DFT results

ErCo2B2 in I4/mmm, No. 139, (001) surface plane, outermost layer half a layer of Er, subsurface B | r2SCAN meta-GGA | specific surface energy: 2.20 J m⁻²
AgZnPO4 in P21/c, No. 14, N_O, site 4e at 0.48 0.54 0.72 | r2SCAN with HSE06 band edges | acceptor level (-/0) above Ev: 2.03 eV | acceptor level (-/0) below Ec: 1.56 eV
Ba2ScO4 in I4/mmm, No. 139, (101) surface plane, outermost layer half a layer of O, subsurface Ba | r2SCAN meta-GGA | work function φ: 3.56 eV
Zr2InN in R-3m, No. 166, (10-14) surface plane, outermost layer Zr, subsurface InN | r2SCAN meta-GGA | out-of-plane displacement of outer zirconium atoms (positive away from the slab centre): -0.13 angstrom
Fe2CoAl in Immm, No. 71, (011) surface plane, outermost layer half a layer of Al, subsurface Fe | r2SCAN meta-GGA | specific surface energy: 2.45 J m⁻²
Rh2As in Fm-3m, neutral Rh vacancy, Rh-rich | r2SCAN meta-GGA | E_form: 1.25 eV
Y3NiAl3Ge2 in P-62m, No. 189, (0001) surface plane, outermost layer Al3Ge2, subsurface Y3Ni | r2SCAN meta-GGA | work function φ: 4.91 eV
roterbärite (BiCuPdSe3), Pd_Cu, in the growth that favours it most | r2SCAN with HSE06 band edges | defect formation energy at the valence band maximum (q = +3): 0.72 eV | defect formation energy at the valence band maximum (q = +2): 0.82 eV | defect formation energy at the valence band maximum (q = +1): 0.38 eV | defect formation energy at the valence band maximum (q = 0): 0.82 eV | defect formation energy at the valence band maximum (q = -1): 1.42 eV
Sr2Hf3O8 in C2/m, Hf on Sr's site | r2SCAN with HSE06 band edges (remark: further charges may be stable) | 0–0 transition energy for hole capture starting from charge state +1: 4.87 eV | lattice relaxation energy for hole capture by the +1 charge state: 1.26 eV | average vibrational quantum for hole capture by a center of charge +1: 58 meV | Huang–Rhys factor S (lower bound, hole capture, q = +1): 21.8 | classical barrier ΔEb for non-radiative hole capture in the +1 charge state: 2.60 eV | emission peak energy for radiative hole capture in charge state +1: 3.61 eV
BaSr2MgSi2O8 in P-3m1, No. 164, (0001) surface plane, outermost layer half a layer of BaO2, subsurface Si | r2SCAN meta-GGA | out-of-plane displacement of outer oxygen atoms (positive away from the slab centre): -0.08 angstrom | out-of-plane displacement of outer barium atoms (positive away from the slab centre): -0.10 angstrom
Sc4Pd2AuZn in R-3m, No. 166, (0001) surface plane, outermost layer half a layer of Au, subsurface Sc | r2SCAN meta-GGA | mean in-plane tensile surface stress: 1.9 N/m
BaAgScS3 in Pnma, No. 62, Zr_Sc | r2SCAN with HSE06 band edges (remark: further charges may be stable) | PL band width W(300 K) for hole capture by the 0 state: 0.30 eV
Ni3Se4O10Cl2 in C2/m, No. 12, (010) surface plane, outermost layer half a layer of NiCl2, subsurface 3 O | r2SCAN+U | lowest empty surface level below the bottom of the conduction band: 0.53 eV | mean in-plane tensile surface stress: -0.2 N/m
tetragonal YNbO4, Mg_Y | r2SCAN with HSE06 band edges | double donor level (+/2+) above Ev: 0.85 eV | double donor level (+/2+) below Ec: 4.61 eV | transition level (-/+) above Ev: 1.10 eV | transition level (-/+) below Ec: 4.35 eV
GeTa2O6 in Cc, O vacancy, site 4a at 0.42 0.42 0.08 | DD-RSH-CAM (remark: further charges may be stable) | transition level (0/2+) above Ev: 2.72 eV | transition level (0/2+) below Ec: 1.13 eV
Ba6Fe8S15 in I4/m, No. 87, (101) surface plane, outermost layer Fe, subsurface 3 S | r2SCAN meta-GGA | work function φ: 4.77 eV
C22H18CuLu2N2O18 in P-1, No. 2, (001) surface plane, outermost layer H (out of HO), subsurface O (out of HO) and CO | r2SCAN+rVV10 | out-of-plane displacement of outer hydrogen atoms (positive away from the slab centre): 0.43 angstrom
Sr2Zr3O8 in C2/m, No. 12, Pr_Sr, in the growth that favours it most | r2SCAN with HSE06 band edges (remark: further charges may be stable) | defect formation energy at the valence band maximum (q = +1): -4.69 eV | defect formation energy at the valence band maximum (q = 0): 0.17 eV
Ge, migration of the Mo interstitial, diamond-cubic, q = +1, unpaired electrons: 1 | HSE06 hybrid DFT (remark: The search reached its limit of time before it had tried every likely hop, so a lower path is likelier than usual; The program warned of excitonic_instability at the lowest form or on the highest hop, so an electronic state may not be the lowest; If the spin changes on the way, to 3 unpaired electrons, the barrier in r2SCAN could be as low as 0.68 eV; If the spin changes on the way, to 5 unpaired electrons, the barrier in r2SCAN in the smaller cell could be as low as 0.83 eV) | ΔEm for three-dimensional migration: 1.06 eV
Sc3MgRh2 in P4/mmm, No. 123, (001) surface plane, outermost layer Sc, subsurface Rh | r2SCAN meta-GGA | work function φ: 3.50 eV
Ruddlesden-Popper Sr2HfO4 in I4/mmm, F on O's site, site 4e at 0 0 0.16 | HSE06 hybrid DFT (remark: The perfect crystal gains by a distortion that a defect or a carrier set off in another calculation, so it is probably unstable at 0 K, and these numbers are for the undistorted form) | transition level (-/+) above Ev: 4.66 eV | transition level (-/+) below Ec: 0.60 eV
SrRh5As2 in Immm, (011) surface, ending in half a plane of Sr over Rh | r2SCAN meta-GGA | specific surface energy: 1.54 J m⁻²
Ba2Pd2Ga3 in C2/m, No. 12, (20-1) surface plane, outermost layer Ba, subsurface Ga | r2SCAN meta-GGA | mean in-plane tensile surface stress: 0.6 N/m
beta-V4As3 | r2SCAN meta-GGA | enthalpy of formation: -0.63 eV atom⁻¹
CoTa2S6 in C2/m, No. 12 | r2SCAN+rVV10 | energy cost of exfoliation per unit area (ΔE_exf): 21.4 meV Å⁻² | energy cost per atom of exfoliating a layer: 69 meV atom⁻¹ | IE (monolayer): 5.98 eV
In2TeO6 in P321, No. 150, (10-10) surface plane, outermost layer 2 O, subsurface O, from the bulk band edges | r2SCAN meta-GGA | conduction band minimum below the vacuum level: 6.41 eV
bixbyite In2O3, (Zr_In + W_In) complex | HSE06 hybrid DFT | association energy (Fermi level at the host's own trapped hole's level, isolated defects minus complex): -0.90 eV | association energy (EF = Ev + Eg/2, isolated defects minus complex): -0.90 eV | association energy (n-type limit, EF = Ec, isolated defects minus complex): -0.40 eV | association energy (neutral pair from neutral constituents, isolated defects minus complex): -0.40 eV
HfO2 in Pca21, Mg on Hf's site | PBE0 (remark: the host may rearrange around Mg_Hf(0)) | transition level (2-/0) above Ev: 1.52 eV
FeAs2 in Pnnm, (110) surface, ending in As over As and 2 Fe | r2SCAN meta-GGA | specific surface energy: 1.65 J m⁻²
pyrite-type PtSb2, (111) surface plane, outermost layer 3 Sb, subsurface Sb | r2SCAN meta-GGA | out-of-plane displacement of outer antimony atoms (positive away from the slab centre): -0.32 angstrom
RbBSe3 in P21/c, No. 14, O_Se, site 4e at 0.04 0.69 0.86, in the growth that favours it most | r2SCAN+rVV10 with HSE06 band edges (remark: further charges may be stable) | formation energy ΔEf with the Fermi level at the center of the bandgap: 0.90 eV
NaCaAlF6 in P321 | r2SCAN meta-GGA | enthalpy of formation: -3.83 eV atom⁻¹